gaseous SiH3(CF3)⁻, doublet, anion of: (trifluoromethyl)silane; ωB97X-D3(BJ) (remark: the ion is at best metastable); max. Hirshfeld spin on any one H atom: 0.16; Hirshfeld spin on the CF3 fragment: 0.20
gaseous GeH3F⁺, doublet, rearranged, cation of: fluorogermane; ωB97X-D3(BJ); max. Hirshfeld spin on any one H atom: 0.10; integrated spin density on the F atom (Hirshfeld partitioning): 0.03